wurtzite GaN (P63mc), Li on Ga's site next to S on N's site, charge +1, spin 1, about Cs symmetry, nucleus: Ga with 4 N at 1.92 to 1.98 Å, 1.98 Å from the atom with the most spin, mean of 2 alike | r2SCAN on HSE06 geometries | C_Q(⁶⁹Ga) 19.5 MHz | Voronoi spin population of the atom -0.002 electrons
β-Ga2O3 (C2/m), N on O's site next to Zn on Ga's site, charge +3, spin 1/2, on the Ga site with 4 O at a mean 1.84 Å and the O site with 3 Ga at a mean 1.91 Å, about Cs symmetry, nucleus: Ga with 6 O at 1.86 to 2.25 Å, 2.62 Å from the atom with the most spin | PBEsol on HSE06 geometries (remark: the sign means little, as η is near 1) | C_Q(⁶⁹Ga) -33.2 MHz